DFT results

Task: estimate the r2SCAN meta-GGA result for TiPdAl5 (P4/mmm).
Answer: mean Bader charge (Ti) 0.93 e, mean Bader charge (Pd) -3.58 e and mean Bader charge (Al) 0.53 e